DFT results

Task: estimate the DFT-HSE06 result for chalcopyrite MgGeSb<sub>2</sub>.
Answer: hole eff. mass (directional harmonic avg.) 0.140 m_e

Q: What does DFT-PBEsol give for Nb<sub>2</sub>KRbO<sub>6</sub> (Amm2) (superlattice period 2 + 2) (remark: doubtful)?
A: The hole eff. mass (directional harmonic avg.) is 1.593 m_e.

Task: estimate the TASK result for Cd2Mg4S2Te3Se (Cm).
Answer: hole eff. mass (directional harmonic avg.) 0.475 m_e

Task: estimate the DFT-HSE06 result for CuCNSe (R3m).
Answer: hole eff. mass (directional harmonic avg.) 0.534 m_e

Task: estimate the DFT-r2SCAN result for GaRbS<sub>2</sub> (Ama2) (remark: doubtful).
Answer: hole eff. mass (directional harmonic avg.) 1.894 m_e

Q: What does HLE17 give for KAuAl2O4 (P-6m2) (1 + 1 superlattice) (remark: doubtful)?
A: The hole eff. mass (directional harmonic avg.) is 2.886 m_e.

Task: estimate the WC result for CdAgScP<sub>2</sub> (P3m1).
Answer: hole eff. mass (directional harmonic avg.) 0.156 m_e

Task: estimate the MN15-L result for BiCs<sub>2</sub>SbS<sub>4</sub> (R3m) (superlattice period 1 + 1).
Answer: hole eff. mass (directional harmonic avg.) 1.709 m_e

Q: What does SCAN+rVV10 give for LaBr<sub>2</sub>I (P2<sub>1</sub>/m)?
A: The hole eff. mass (directional harmonic avg.) is 1.003 m_e.

Task: estimate the DFT (LDA) result for BiSbO4 (I41/a).
Answer: hole eff. mass (directional harmonic avg.) 1.374 m_e

Q: What does DFT-PBEsol give for chalcopyrite cadmium silicon arsenide?
A: The hole eff. mass (directional harmonic avg.) is 0.103 m_e.

Task: estimate the DFT-r2SCAN result for K<sub>6</sub>OS<sub>2</sub> (P-3m1) (remark: doubtful).
Answer: hole eff. mass (directional harmonic avg.) 2.065 m_e

Task: estimate the DFT-PBEsol result for BiPdCs<sub>2</sub>Sb (Amm2) (superlattice period 1 + 1) (remark: doubtful).
Answer: hole eff. mass (directional harmonic avg.) 1.032 m_e

Task: estimate the MGGAC result for CdMgSe<sub>2</sub> (I-42d).
Answer: hole eff. mass (directional harmonic avg.) 0.524 m_e

Q: What does DFT-HSE06 give for HgCdC<sub>2</sub>N<sub>4</sub> (P-3m1) (superlattice period 3 + 3)?
A: The hole eff. mass (directional harmonic avg.) is 1.492 m_e.

Task: estimate the DFT-r2SCAN result for Sc2SeSF2 (P4mm) (1 + 1 superlattice).
Answer: hole eff. mass (directional harmonic avg.) 0.514 m_e